First-principles data

Formula, Symmetry, Method, Lattice constant a [Å]
cubic GaMnFe₂, Fm-3m, revPBE, 5.722